Calculated properties

Calculations on ordered W0.25Mo0.75Se0.5Te1.5 (space group P3m1, trigonal) with vdW-DF-C09 yield a calculated band gap of 0.59 eV.
Calculations on ordered Sn0.25Ge0.125Si0.625 (space group Cm, monoclinic) (+2% uniaxial strain along [100]) with LAK yield a calculated band gap of 0.16 eV.